DFT results

scalar-relativistic PBE0 predicts that the H + Fe system (two neutral atoms in free space) (lowest electronic state found, classical scattering by the repulsive part of the potential, by centre-of-mass energy) (remark: not checked against measurements) has a σm at 100 eV of 0.744 Å², a σm at 300 eV of 0.348 Å², a σm at 1000 eV of 0.121 Å² and a σm at 3000 eV of 0.0346 Å². scalar-relativistic Hartree-Fock gives an isolated pair of neutral Ga and As atoms (lowest electronic state found, classical scattering by the repulsive part of the potential, by centre-of-mass energy) (remark: not checked against measurements) a σm at 100 eV of 3.73 Å², a σm at 300 eV of 2.35 Å², a σm at 1000 eV of 1.33 Å² and a σm at 3000 eV of 0.679 Å². scalar-relativistic ωB97M-V gives an isolated pair of neutral Cu and Ir atoms (lowest electronic state found, classical scattering by the repulsive part of the potential, by centre-of-mass energy) (remark: not checked against measurements) a σm at 100 eV of 4.27 Å², a σm at 300 eV of 2.79 Å², a σm at 1000 eV of 1.61 Å² and a σm at 3000 eV of 0.915 Å². scalar-relativistic LDA predicts that the Sc + Ag system (two neutral atoms in free space) (lowest electronic state found, classical scattering by the repulsive part of the potential, by centre-of-mass energy) (remark: not checked against measurements) has a σm at 100 eV of 3.98 Å², a σm at 300 eV of 2.47 Å², a σm at 1000 eV of 1.36 Å² and a σm at 3000 eV of 0.694 Å². scalar-relativistic MP2 predicts that an isolated pair of neutral Be and In atoms (lowest electronic state found, classical scattering by the repulsive part of the potential, by centre-of-mass energy) (remark: not checked against measurements) has a σm at 100 eV of 2.41 Å², a σm at 300 eV of 1.33 Å², a σm at 1000 eV of 0.579 Å² and a σm at 3000 eV of 0.241 Å². scalar-relativistic MP2 gives the Ne + Mn system (two neutral atoms in free space) (lowest electronic state found, classical scattering by the repulsive part of the potential, by centre-of-mass energy) (remark: not checked against measurements) a σm at 100 eV of 2.59 Å², a σm at 300 eV of 1.38 Å², a σm at 1000 eV of 0.656 Å² and a σm at 3000 eV of 0.296 Å². scalar-relativistic Hartree-Fock gives the Fe + I system (two neutral atoms in free space) (lowest electronic state found, classical scattering by the repulsive part of the potential, by centre-of-mass energy) (remark: not checked against measurements) a σm at 100 eV of 4.67 Å², a σm at 300 eV of 2.88 Å², a σm at 1000 eV of 1.52 Å² and a σm at 3000 eV of 0.798 Å². scalar-relativistic ωB97M-V predicts that the Ti + Au system (two neutral atoms in free space) (lowest electronic state found, classical scattering by the repulsive part of the potential, by centre-of-mass energy) (remark: not checked against measurements) has a σm at 100 eV of 4.35 Å², a σm at 300 eV of 2.77 Å², a σm at 1000 eV of 1.57 Å² and a σm at 3000 eV of 0.843 Å². scalar-relativistic PBE0 predicts that the S + Cr system (two neutral atoms in free space) (lowest electronic state found, classical scattering by the repulsive part of the potential, by centre-of-mass energy) (remark: not checked against measurements) has a σm at 100 eV of 3.07 Å², a σm at 300 eV of 1.84 Å², a σm at 1000 eV of 0.894 Å² and a σm at 3000 eV of 0.405 Å². scalar-relativistic MP2 gives the Ru + Ag system (two neutral atoms in free space) (lowest electronic state found, classical scattering by the repulsive part of the potential, by centre-of-mass energy) (remark: not checked against measurements; less sure, as one determinant describes the pair poorly) a σm at 3000 eV of 1.01 Å². scalar-relativistic ωB97M-V predicts that the K + V system (two neutral atoms in free space) (lowest electronic state found, classical scattering by the repulsive part of the potential, by centre-of-mass energy) (remark: not checked against measurements) has a σm at 100 eV of 3.36 Å², a σm at 300 eV of 1.92 Å², a σm at 1000 eV of 0.956 Å² and a σm at 3000 eV of 0.440 Å². scalar-relativistic LDA gives an isolated pair of neutral O and Lu atoms (lowest electronic state found, classical scattering by the repulsive part of the potential, by centre-of-mass energy) (remark: not checked against measurements) a σm at 100 eV of 2.64 Å², a σm at 300 eV of 1.68 Å², a σm at 1000 eV of 0.890 Å² and a σm at 3000 eV of 0.434 Å².